Simulation summary

Compound; Symmetry; Theory; Reflectivity (450 nm) [%]; Reflectivity (550 nm) [%]; Reflectivity (633 nm) [%]; Reflectivity (650 nm) [%]
CrMn₂Ni₉ intermetallic; P4/mmm; r2SCAN; 61; 64; 56; 54
V₅Mo₄Zn intermetallic; P4/mmm; r2SCAN; 55; 58; 60; 61
Mg3IrCu2In3; P-62m; r2SCAN; 64; 69; 67; 68
FeRhPdPt intermetallic; I4̄m2; r2SCAN; 68; 67; 68; 68
titanium antimonide TiSb; P6₃/mmc; r2SCAN; 48; 47; 45; 45
Ir₄GaAl₃ intermetallic; P4/mmm; r2SCAN; 41; 43; 47; 48
Y3Pd3Al8; C2/m; r2SCAN; 52; 55; 58; 59
NiSn; P6/mmm; r2SCAN; 37; 51; 53; 55
TiNb4Rh5; P4/mmm; r2SCAN; 58; 61; 62; 62
TaNi₂Te₂Se; P2₁/m; r²SCAN+rVV10; 43; 41; 41; 41
C15 TaCo₂; Fd3̄m; r2SCAN; 57; 60; 61; 61
Rb₂Sc₂Sb₂S; I4/mmm; r²SCAN+rVV10; 41; 36; 30; 30
Ca3Co4Ga4; I-43m; r2SCAN; 47; 48; 53; 53
Ba2CaSn6; P-3m1; r2SCAN; 60; 58; 57; 57
manganese boride MnB₄; Pnnm; r2SCAN; 42; 43; 44; 43
Hf₂GeSb₃; P4̄m2; r2SCAN; 52; 54; 52; 51
Ca₃Zn₂In intermetallic; P4/mmm; r2SCAN; 58; 56; 53; 54
Sc₂Pd₄Sn₃ intermetallic; P3̄m1; r2SCAN; 41; 46; 53; 54
MgTi₂Pt₂CuZn₂; P4̄m2; r2SCAN; 46; 57; 59; 59
NbRh₅In₄ intermetallic; P4/mmm; r2SCAN; 47; 51; 51; 52
Sc₂MgAg₃ intermetallic; P3̄m1; r2SCAN; 43; 44; 52; 55
calcium palladium gallium germanide CaPdGa₂Ge; Imm2; r2SCAN; 53; 53; 48; 47
cobalt nickel palladium nitride Co₂NiPdN; P4/mmm; r2SCAN; 44; 51; 54; 53
Ti₄GeN₃; P6₃/mmc; r2SCAN; 55; 71; 70; 69